{"formula": "scandium bromide (ScBr3)", "sg": "No. 148", "xc": "r2SCAN+rVV10", "Pugh's ratio B/G": 1.63, "longitudinal wave speed cL [km s⁻¹]": 2.73, "vt [km s⁻¹]": 1.59, "vm [km s⁻¹]": 1.76, "Debye temperature TD [K]": 169, "κph,min [W/mK]": 0.34}
{"formula": "Sc10Si3As3", "sg": "No. 189", "xc": "r2SCAN", "remark": "metallic, and in good metals electrons carry most of the heat", "Pugh's ratio B/G": 1.33, "longitudinal wave speed cL [km s⁻¹]": 6.84, "vt [km s⁻¹]": 4.19, "vm [km s⁻¹]": 4.62, "Debye temperature TD [K]": 511, "κph,min [W/mK]": 1.2}
{"formula": "C11H6AgNO4", "sg": "No. 2", "xc": "r2SCAN+rVV10", "Pugh's ratio B/G": 2.61, "longitudinal wave speed cL [km s⁻¹]": 3.72, "vt [km s⁻¹]": 1.87, "vm [km s⁻¹]": 2.10, "Debye temperature TD [K]": 292, "κph,min [W/mK]": 0.91}
{"formula": "MoCoNi2", "sg": "No. 63", "xc": "r2SCAN", "remark": "metallic, and in good metals electrons carry most of the heat", "Pugh's ratio B/G": 2.41, "longitudinal wave speed cL [km s⁻¹]": 6.06, "vt [km s⁻¹]": 3.13, "vm [km s⁻¹]": 3.51, "Debye temperature TD [K]": 461, "κph,min [W/mK]": 1.3}
{"formula": "Ba2ReO5", "sg": "Pnma", "xc": "r2SCAN", "Pugh's ratio B/G": 1.99, "longitudinal wave speed cL [km s⁻¹]": 4.42, "vt [km s⁻¹]": 2.43, "vm [km s⁻¹]": 2.70, "Debye temperature TD [K]": 325, "κph,min [W/mK]": 0.84}
{"formula": "double perovskite Sr2CrNbO6", "xc": "r2SCAN+U", "Pugh's ratio B/G": 1.61, "longitudinal wave speed cL [km s⁻¹]": 7.65, "vt [km s⁻¹]": 4.46, "vm [km s⁻¹]": 4.95, "Debye temperature TD [K]": 638, "κph,min [W/mK]": 1.7}
{"formula": "Ta4CoNi", "sg": "No. 97", "xc": "r2SCAN", "remark": "metallic, and in good metals electrons carry most of the heat", "Pugh's ratio B/G": 2.97, "longitudinal wave speed cL [km s⁻¹]": 4.74, "vt [km s⁻¹]": 2.28, "vm [km s⁻¹]": 2.57, "Debye temperature TD [K]": 308, "κph,min [W/mK]": 0.84}
{"formula": "TiVZn", "sg": "No. 11", "xc": "r2SCAN", "remark": "metallic, and in good metals electrons carry most of the heat", "Pugh's ratio B/G": 1.74, "longitudinal wave speed cL [km s⁻¹]": 5.72, "vt [km s⁻¹]": 3.27, "vm [km s⁻¹]": 3.63, "Debye temperature TD [K]": 438, "κph,min [W/mK]": 1.1}